Computed values

formula & symmetry & case & functional & result \\
\hline
Gd3Ni6Al2 & Im-3m & - & r2SCAN meta-GGA & ΔE for the lowest-energy site swap of two unlike atoms 1.08 eV \\
Cu$_{3}$In$_{3}$O$_{8}$(310) slab & C2/m & - & r2SCAN meta-GGA & ionisation energy 5.64 eV \\
Ti$_{4}$GeN$_{2}$ & Cmcm & F in an interstitial position ($\mathrm{F_{i}}$) & r2SCAN meta-GGA & F binding energy (one added atom) 1.96 eV; effective volume of one added fluorine atom 8.7 Å³; total magnetic moment of the cell with one extra F atom relative to the pristine cell 0.00 μB \\
Fe$_{6}$GaAl$_{5}$(100) slab & Cmmm & - & r2SCAN meta-GGA & γ$_{surf}$ 1.84 J/m^2 \\
Y$_{27}$NiB$_{53}$ & P$\bar{6}$m2 & - & r2SCAN meta-GGA & crystal density 5.08 g/cm3; E$_{hull}$ (compound itself excluded from the hull) 17 meV per atom; crystal binding energy relative to isolated atoms 6.09 eV per atom; N(E$_{F}$) 0.31 per eV per atom \\
AgCuHgSiS$_{4}$ & I$\bar{4}$ & - & HSE06 hybrid DFT & theoretical electronic band gap 1.47 eV \\
Cr$_{7}$(PO$_{4}$)$_{6}$ & P$\bar{1}$ & - & r2SCAN+U & formation energy of a surface O vacancy 4.20 eV \\
Cu3TaTeSe3 & R3m & - & HSE06+D3 & volume 22.3 Å^3/atom \\